{"formula": "gas-phase AlCl2⁺ production via e⁻ + Al(GeH3)Cl2 → AlCl2⁺ + GeH3 + 2e⁻", "xc": "B2GP-PLYP-D3(BJ)//ωB97X-D3(BJ)", "remark": "not checked against measurements", "thermodynamic threshold energy at 0 K [eV]": 10.78}
{"formula": "polar o-phase (Pca21) Hf0.5Zr0.5O2 (010) film with 6 layers of metal ions and vacuum on both sides", "case": "spontaneous polarization along c, Hf/Zr/Hf/Zr plane sequence, top and bottom surfaces each with 3 H2O added per 27 Å²", "xc": "one-shot HSE06 on r²SCAN+rVV10 orbitals and geometries", "remark": "not checked against measurements; some molecules are loosely bound and turn easily; sensitive to the arrangement of H; the k-mesh can miss a band edge", "ionisation potential averaged over the two faces [eV]": 7.12, "EA (average of both surfaces) [eV]": 1.27, "calculated bandgap (counting any surface states) [eV]": 5.85}